[HSE06 hybrid DFT] ScLi2O6I (space group R-3), at 8 gigapascals: calculated band gap = 4.85 eV
[r2SCAN+rVV10] CuCoBa4O6 (space group C2/m): calculated band gap = 0.95 eV